{"compound": "GaAlN2", "space_group": "P3m1", "system": "-1% (0001) biaxial strain", "method": "DFT-PBEsol", "effective mass of electrons [m_0]": 0.24}
{"compound": "MnP-type FeP", "system": "+3% (010) biaxial strain", "method": "DFT-r2SCAN", "remark": "doubtful", "density of states within about 0.2 eV of the Fermi energy [states/eV per atom]": 0.054}